RPBE run on a single Mn adatom on Mo(110) (remark: the same calculation in r2SCAN+rVV10 missed its lab check on metal adatoms) finished: E_b of the adatom relative to the free atom (negative = bound) = -2.840 eV
r²SCAN+rVV10 run on single Ru adatom on Cu(100) with 0.25 ML Mg substituted into the top layer (remark: this method missed its lab check on metal adatoms; the adatom is metastable, as it's lower once it enters or rearranges the surface; the added element's arrangement is assumed) finished: E_b of the adatom relative to the free atom (negative = bound) = -3.907 eV
r²SCAN+rVV10 run on a single Ru adatom on two layers of pseudomorphic Ir on Ru(0001) (remark: this method missed its lab check on metal adatoms; the program warned about an electronic state; functionals disagree on its spin; the added element's arrangement is assumed) finished: E_b of the adatom relative to the free atom (negative = bound) = -5.254 eV
RPBE run on a single Cu adatom on W(110) with Ta in a quarter of its top layer (remark: the same calculation in r2SCAN+rVV10 missed its lab check on metal adatoms; the added element's arrangement is assumed) finished: E_b of the adatom relative to the free atom (negative = bound) = -3.139 eV
RPBE run on one Cu adatom on 0.25 ML O/Ir(111) (remark: the same calculation in r2SCAN+rVV10 missed its lab check on metal adatoms; the added element's arrangement is assumed) finished: E_b of the adatom relative to the free atom (negative = bound) = -2.383 eV